DFT results

| crystal | symmetry | method | remark | E_f [eV per atom] |
|---|---|---|---|---|
| SnCdPbSe3 | P3m1 | RPA@r2SCAN | - | -0.55 |
| Al2Ni4TiSc | P4/mmm | r2SCAN+rVV10 | - | -0.64 |
| Ga2OsTi | F-43m | r²SCAN | - | -0.26 |
| ordered Pb2CdSe2.5S0.5 | C2/m | LDA | doubtful: it includes the strain energy of another functional's geometry | -0.55 |
| ordered HfS0.5SeTe0.5 | P3m1 | HSE06 | doubtful: it includes the strain energy of another functional's geometry | -1.44 |
| La3N2 | R-3m | vdW-DF3-opt1 | - | -1.26 |
| ScPdCoGa | F-43m | LAK | not the ground state | -0.57 |
| NiMnPt2Co4Cu4 | I4/mmm | MACE-MPA-0 (machine-learned potential) | - | 0.05 |
| ordered TiS1.5Se0.5 | Pm | r2SCAN+rVV10 | - | -1.53 |
| ordered Hg0.4Zn0.6S0.2Se0.8 | R3m | r²SCAN | - | -0.59 |
| AuRb2Cl | Fm-3m | RPA@r2SCAN | - | -1.23 |
| TiZnSc2O6 | R-3 | r2SCAN+D3(BJ)-ATM | - | -3.18 |
| NiZr3O | Cmcm | PBEsol | - | -1.38 |
| CdSr2O3 | I4/mmm | PBEsol | - | -2.21 |
| Co4Al3Ti | Im-3m | RPA@PBEsol | doubtful: it includes the strain energy of another functional's geometry | -0.49 |
| TiSTe | P-6m2 | PBEsol | doubtful: it includes the strain energy of another functional's geometry | -0.86 |